Calculated properties

## CaBe2As2 (10-11) surface (space group #164), top layer Be, then As
DFT-r2SCAN results
tensile surface stress averaged over directions: 0.6 N/m

## PtSnS (120) surface (space group #29), top layer Pt, then Sn2S2
DFT-r2SCAN results
tensile surface stress averaged over directions: -0.2 N/m

## Fe3Ge4 (010) surface (space group #12), top layer Fe3Ge4, then Fe3Ge4
DFT-r2SCAN results
tensile surface stress averaged over directions: 1.2 N/m

## ZnPt3O6 (001) surface (space group #65), top layer half a plane of Pt2O2, then ZnPtO4
DFT-r2SCAN results
tensile surface stress averaged over directions: -1.0 N/m